Calculated properties

## NbVO5 (space group Cm)
DFT-r2SCAN results
volume: 13.1 Å³/atom

## tantalum (space group Im-3m, cubic), (110)-oriented surface, 11.6 Å film
DFT-r2SCAN results
density of states within about 0.2 eV of the Fermi level: 1.254 states/eV per atom

## Pb2SSe (space group P3m1, trigonal), (11-20)-oriented surface, 7.6 Å film
SCAN results
remark: doubtful: it includes the strain energy of another functional's geometry
surface energy: 0.11 J/m2

## K2ClBr (space group R-3m, rhombohedral)
PBE+D3(BJ) results
computed band gap: 4.66 eV

## A-type yttrium oxide (space group P-3m1, trigonal), (11-20)-oriented surface, 3.6 Å film
DFT (LDA) results
surface energy: 1.54 J/m2
observed: Y2O3 (cubic, Ia-3): mean surface energy 1.66 J/m² (surface enthalpy)

## MoW2S6 (space group Cm, monoclinic), nanosheet, 1 layer
DFT-PBE results
ionization energy: 5.78 eV

## SnSi2O6 (space group C2)
DFT-PBEsol results
remark: doubtful: it includes the strain energy of another functional's geometry
formation energy: -2.33 eV/atom

## Sn2AgCu2Co3 (space group Pmm2, orthorhombic)
PET-OMat-S (machine-learned potential) results
volume: 14.4 Å³/atom

## ZnCdSrAs2 (space group P3m1, trigonal), (11-20)-oriented surface, 4.3 Å film
GLLB-SC results
computed band gap: 2.29 eV

## BiSbS3 (space group R3m, rhombohedral), nanosheet, 1 layer
DFT (LDA) results
cleavage energy: 0.29 J/m2

## dhcp gold, (0001)-oriented surface, 11.9 Å film
DFT-PBEsol results
surface energy: 1.00 J/m2
observed: Au (fcc, Fm-3m): mean surface energy 1.4 J/m²

## Cu5Lu (space group F-43m, cubic), neutral Lu vacancy, 24-atom cell
WC results
density of states within about 0.4 eV of the Fermi level: 0.445 states/eV per atom